Simulation summary

Formula & Space group & Case & Functional & Remark & Result \\
\hline
Cs$_{2}$RbGaF$_{6}$ & No. 148 & - & r²SCAN & doubtful & average volume per atom 19.2 Å³/atom \\
Ti3Mo3Ge2Si & P-62m & - & MS-PBEl & - & density of states within about 0.2 eV of the Fermi energy 0.802 states/eV per atom \\
ordered Ga$_{0.4}$Sc$_{0.4}$Al$_{0.2}$N & No. 160 & - & PET-OMat-S (machine-learned potential) & - & ΔH$_{f}$ -1.01 eV/atom \\
Ta2Te & P4/nmm & - & HSE06+D3(BJ) & - & average volume per atom 19.8 Å³/atom \\
Pb$_{3}$SnS$_{4}$ & No. 38 & - & DFT-LDA & - & average volume per atom 23.7 Å³/atom \\
Cd$_{2}$HgSTe$_{2}$ & No. 44 & - & r²SCAN & - & lowest q = 0 optical phonon frequency ν$_{opt}$ (minus sign if imaginary) 18.13 cm⁻¹ \\
TiFeCoSi & No. 216 & under biaxial strain of +1.5% in the (001) plane, other dimensions fixed & PBEsol+DMFT & - & largest long-lived d-shell local moment in the paramagnetic state 0.529 μ_B; max. instantaneous d moment 1.711 μ_B; m*/m$_{band}$ 1.822 \\
Pd$_{3}$MgO$_{6}$ & No. 65 & - & DFT-LDA & doubtful: the gap is so narrow that the bands may be inverted & electron effective mass 1.11 m₀ \\